crystal, case, functional, shortest bond length Ru-Ru [Å], longest bond length Ru-Ru [Å], bond length Ru-O (to the adsorbate) [Å]
Ru(0001) (clean surface), "surface Ru atom (bonded to 9 Ru, and to O of the adsorbate; level with the adsorbate-free surface's top heavy atom) beside intact adsorbed tBuOH, coverage = 0.99/nm2", r2SCAN+rVV10, 2.60, 2.73, 2.24